First-principles data

DFT (LDA) gives a 2D sheet of monoclinic ordered Sn0.8Ge0.2S0.8Se1.2 (space group Cm, No. 8) (1L) a hole effective mass (harmonic mean over directions) of 0.312 m_e.